compound & space group & system & theory & remark & result \\
\hline
(2×2)-O_hcp/Ru(0001) at θ_O = 0.25 & - & surface Ru atom (bonded to 9 Ru, and to Mo of the adsorbate; 1.2 Å below the adsorbate-free surface's top heavy atom) beside reacted Mo(C6H6)2 (split into C6H6Mo (on O and Ru) and C6H6 (with no bond to the surface)), areal coverage of 0.99 per square nanometer & r2SCAN on r2SCAN+rVV10 geometries & other products may be lower & Q$_{Bader}$ of Ru (ground state) -0.12 e; Bader charge on core-ionised Ru, counting the hole's positive charge -0.40 e \\
clean (001)-oriented C54 TiSi$_{2}$ surface & - & Ru atom (in O4Ru; bonded to 4 O, and to Si and 2 Ti of the surface) of reacted RuO4 (split into O3Ru (on Si and Ti) and O (on Si and Ti)), areal coverage of 0.64 per square nanometer & r2SCAN on r2SCAN+rVV10 geometries & the thin slab distorts; the surface is metastable, as it has a lower form; other products may be lower & Q$_{Bader}$ of Ru (ground state) 0.51 e; Bader charge on core-ionised Ru, counting the hole's positive charge 0.32 e; adsorbate's uptake of Bader electrons in response to core ionisation (overstates the charge transfer) 1.01 \\
bare RuAl(110) & - & surface Ru atom (bonded to H, 6 Al and 4 Ru; level with the adsorbate-free surface's top heavy atom) beside reacted RuCp2 (split into C10H9Ru (on Al and Ru) and H (on Ru)), coverage 1.00 per nm² & r2SCAN on r2SCAN+rVV10 geometries & other products may be lower & Q$_{Bader}$ of Ru (ground state) -1.65 e; Bader charge on core-ionised Ru, counting the hole's positive charge -1.51 e \\
one Ru atom on a free-standing 1H-MoTe$_{2}$ monolayer with a top-bottom Te vacancy pair at the closest possible separation & - & where the atom settles on the sheet & r2SCAN+rVV10 & - & QTAIM charge of Ru -0.44 e; Hirshfeld moment on Ru 0.00 μ_B; total magnetisation 0 μ_B; shortest Ru–Mo interatomic distance 2.36 Å \\
Mo$_{2}$C & #60 & Ru atom occupying a Mo lattice site (RuMo) & r²SCAN & - & q$_{Bader}$(Ru) 0.05 e; atomic magnetic moment of ruthenium 0.0 μ_B; defect relaxation volume -1.5 Å³; d$_{min}$(Ru-C) 2.07 Å \\
single Ru atom on freestanding 1H-NbS$_{2}$ monolayer with one S vacancy in the top S layer & - & where the adatom comes to rest after approaching the upper face & rev-vdW-DF2 & - & QTAIM charge of Ru -0.05 e; Hirshfeld moment on Ru 0.15 μ_B; total magnetisation 0.37 μ_B; shortest Ru–S interatomic distance 2.28 Å; shortest Ru–Nb interatomic distance 2.41 Å \\
ruthenium interstitial in amorphous GeSe$_{2}$ & - & net charge 0, mean of per-cell minimum-energy sites & r²SCAN & a learned potential made the glass; the guest binds to a flaw of the glass in some cells & QTAIM charge of Ru 0.24 e; total magnetisation 0 μ_B \\
MoC & P-6m2 & Ru migration by the vacancy mechanism, on C's site, paired with a vacancy of C & r²SCAN & - & Bader charge of Ru in the lowest-energy configuration -0.35 e; Ru magnetic moment in the lowest-energy configuration 0.0 μ_B; defect relaxation volume in the ground state 10.9 Å³; d$_{min}$(Ru-Mo) in the lowest-energy configuration 2.35 Å; d$_{min}$(Ru-C) in the lowest-energy configuration 2.36 Å \\